crystal, space group, case, method, remark, result
scandium trifluoride (ScF3), Pm-3m, Ce_Sc center, r2SCAN with HSE06 band edges, -, photoluminescence linewidth at 300 K for recombination of a valence-band hole with the defect in charge state 0 0.88 eV
Al1 K2 Li1 P2, Ibam, Co_Li center, r2SCAN with HSE06 band edges, further charges may be stable, PL band width W(300 K) for electron capture by the +1 state 0.38 eV